Computed values

| formula | case | method | remark | result |
|---|---|---|---|---|
| acetic acid-assisted cleavage of the Si-Si bond in the Si model cluster SiH2(SiH3)-SiH3 by HF in water | 3 further explicit waters, etchant at 1 mol/L, its parts already together, associative path | ωB97M-V/SMD//B3LYP-D4 | this method missed its lab check | overall free-energy barrier ΔG‡ (25 °C, largest climb from the reactants or any earlier minimum) 102.3 kJ mol⁻¹; per-bond log10 TST rate (rate in s⁻¹) for 1 M preassociated etchant at T = 25 °C -5.1 |
| H3PO4-mediated Si–O bond scission in the SiO2 model cluster Si(OSiH3)2(OH)-OSiH3 in water | 3 further explicit waters, etchant at 1 mol/L, associative path | ωB97M-V/SMD//B3LYP-D4 | this method missed its lab check | overall free-energy barrier ΔG‡ (25 °C, largest climb from the reactants or any earlier minimum) 74.6 kJ mol⁻¹; common logarithm of the transition-state theory (TST) rate per bond per second in 1 molar etchant at 25 °C -0.3; common logarithm of the per-bond second-order rate constant k_2 in L mol⁻¹ s⁻¹ (Eyring theory, 25 °C, infinite dilution) -0.3 |
| wet chemical oxidation of the Si-Si bond of Si(SiH3)2(OH)-SiH3 (Si cluster model) with aqueous H2O2 | 2 further explicit waters, etchant at 1 mol/L, an alternative to the lowest path found, one-step oxidation | r2SCAN-D4/SMD//B3LYP-D4 | this method missed its lab check | overall free-energy barrier ΔG‡ (25 °C, largest climb from the reactants or any earlier minimum) 69.2 kJ mol⁻¹ |
| cleavage of the Ge–Si bond by aqueous HF2⁻ in the GeF3-SiH3 cluster model of SiGe | 3 further explicit waters, etchant at 1 mol/L, associative path | PBE0-D3(BJ)/SMD//B3LYP-D4 | this method missed its lab check; ωB97M-V's barriers for Ge and SiGe are far above those from measured etch rates | overall free-energy barrier ΔG‡ (25 °C, largest climb from the reactants or any earlier minimum) 137.0 kJ mol⁻¹; common logarithm of the transition-state theory (TST) rate per bond per second in 1 molar etchant at 25 °C -11.2 |
| Si-N bond-breaking reaction in wet etching of silicon nitride by aqueous HF plus H3O⁺ (cluster model Si(NH2)2(OH)-NHSiH3) | 3 further explicit waters, etchant at 1 mol/L, its parts already together, an alternative to the lowest path found, associative path | ωB97M-V/C-PCM//B3LYP-D4 | this method missed its lab check; ωB97M-V's Si-N barriers are far below those from measured etch rates | overall free-energy barrier ΔG‡ (25 °C, largest climb from the reactants or any earlier minimum) 40.5 kJ mol⁻¹ |
| cleavage of the germanium–hydrogen bond by aqueous F⁻ in germanium modeled as a Ge(GeH3)F2–H cluster | 3 further explicit waters, etchant at 1 mol/L, an alternative to the lowest path found, associative path | ωB97M-V/C-PCM//B3LYP-D4 | this method missed its lab check; rough, as a constrained structure stands in for a saddle; ωB97M-V's barriers for Ge and SiGe are far above those from measured etch rates | overall free-energy barrier ΔG‡ (25 °C, largest climb from the reactants or any earlier minimum) 137.6 kJ mol⁻¹ |
| Si-N hydrolysis in Si(NH2)3-N(SiH3)2 (SiN cluster model, aqueous, ethylenediamine-assisted) | 3 further explicit waters, etchant at 1 mol/L, an alternative to the lowest path found, associative path | LC-ωPBE-D3(BJ)/SMD//B3LYP-D4 | this method missed its lab check; ωB97M-V's Si-N barriers are far below those from measured etch rates | overall free-energy barrier ΔG‡ (25 °C, largest climb from the reactants or any earlier minimum) 95.5 kJ mol⁻¹ |
| SiF3-OSiH3 + 2 HF reaction (aqueous, Si-O cleavage, SiO2 cluster model) | 3 further explicit waters, etchant at 1 mol/L, its parts already together, an alternative to the lowest path found, associative path | ωB97M-V/SMD//B3LYP-D4 | this method missed its lab check | overall free-energy barrier ΔG‡ (25 °C, largest climb from the reactants or any earlier minimum) 32.8 kJ mol⁻¹ |
| H2SO4-mediated Si–O bond scission in the SiO2 model cluster Si(OSiH3)2F-OSiH3 in water | 3 further explicit waters, etchant at 1 mol/L, its parts already together, associative path | LC-ωPBE-D3(BJ)/SMD//B3LYP-D4 | this method missed its lab check | overall free-energy barrier ΔG‡ (25 °C, largest climb from the reactants or any earlier minimum) 74.5 kJ mol⁻¹; per-bond log10 TST rate (rate in s⁻¹) for 1 M preassociated etchant at T = 25 °C -0.3 |
| the aqueous cleavage of the Si-Si bond of Si(SiH3)(PH2)(OH)-SiH3 (a cluster model of silicon with phosphorus) by F⁻ | 3 further explicit waters, etchant at 1 mol/L, associative path | ωB97M-V/SMD//B3LYP-D4 | this method missed its lab check | overall free-energy barrier ΔG‡ (25 °C, largest climb from the reactants or any earlier minimum) 65.3 kJ mol⁻¹; common logarithm of the transition-state theory (TST) rate per bond per second in 1 molar etchant at 25 °C 1.3; common logarithm of the per-bond second-order rate constant k_2 in L mol⁻¹ s⁻¹ (Eyring theory, 25 °C, infinite dilution) 1.3 |
| Si–F bond-breaking reaction of Si(OH)3-F with H3PO4 in water | 3 further explicit waters, etchant at 1 mol/L, an alternative to the lowest path found, associative path | LC-ωPBE-D3(BJ)/SMD//B3LYP-D4 | this method missed its lab check | overall free-energy barrier ΔG‡ (25 °C, largest climb from the reactants or any earlier minimum) 74.7 kJ mol⁻¹ |
| splitting of the silicon model compound Si(SiH3)F2-SiH3 at the Si-Si bond by HCl in water | 3 further explicit waters, etchant at 1 mol/L, its parts already together, an alternative to the lowest path found, associative path | PBE0-D3(BJ)/SMD//B3LYP-D4 | this method missed its lab check; rough, as a constrained structure stands in for a saddle | overall free-energy barrier ΔG‡ (25 °C, largest climb from the reactants or any earlier minimum) 124.8 kJ mol⁻¹ |
| aqueous cleavage of the As-O bond of As(OH)2-OAs(OH)2 (a cluster model of the native oxide of a III-V compound of As) by F⁻ | 3 further explicit waters, etchant at 1 mol/L, associative path | PBE0-D3(BJ)/SMD//B3LYP-D4 | this method missed its lab check | overall free-energy barrier ΔG‡ (25 °C, largest climb from the reactants or any earlier minimum) 62.0 kJ mol⁻¹; common logarithm of the transition-state theory (TST) rate per bond per second in 1 molar etchant at 25 °C 1.9 |
| the aqueous cleavage of the W-O bond of WO2(OH)-OWO2OH (a cluster model of WO3) by OH⁻ | no further explicit waters, etchant at 1 mol/L, hydrolysis | ωB97M-V/SMD//B3LYP-D4 | this method missed its lab check; the metal has fewer neighbors than in many solids, so may react far more easily than its film; the metal may hold too few waters; with so few waters the separated reactants lie too high, so the etchant seems too reactive; ωB97M-V's barriers on metals are below measured ones; forms with a further bridge, which can be much lower, were left out | overall free-energy barrier ΔG‡ (25 °C, largest climb from the reactants or any earlier minimum) 16.3 kJ mol⁻¹; common logarithm of the transition-state theory (TST) rate per bond per second in 1 molar etchant at 25 °C 9.9 |
| H3PO4-mediated Si–O bond hydrolysis in Si(OSiH3)(OH)2–OSiH3 (SiO2 cluster model) in water | 3 further explicit waters, etchant at 1 mol/L, associative path | PBE0-D3(BJ)/SMD//B3LYP-D4 | this method missed its lab check | overall free-energy barrier ΔG‡ (25 °C, largest climb from the reactants or any earlier minimum) 80.7 kJ mol⁻¹; common logarithm of the transition-state theory (TST) rate per bond per second in 1 molar etchant at 25 °C -1.3 |
| HCl-mediated Si–O bond scission in the SiO2 model cluster Si(OSiH3)F2-OSiH3 in water | 3 further explicit waters, etchant at 1 mol/L, its parts already together, associative path | ωB97M-V/SMD//B3LYP-D4 | this method missed its lab check | overall free-energy barrier ΔG‡ (25 °C, largest climb from the reactants or any earlier minimum) 89.6 kJ mol⁻¹; per-bond log10 TST rate (rate in s⁻¹) for 1 M preassociated etchant at T = 25 °C -2.9 |